{"compound": "hexagonal ruthenium metal (Ru)", "space_group": "P6_3/mmc", "system": "tungsten impurity atom on the (0001) facet, unreconstructed, with the B step (close-packed, with a triangular microfacet), on the vicinal (01-19) surface with terraces 10.5 Å wide on average, between A and B steps in turn, one W per 8.1 Å of step, with W in place of a top-layer Ru atom at the step's foot", "method": "DFT-PBEsol", "magnetic moment on the W atom [Bohr magnetons]": 0.0}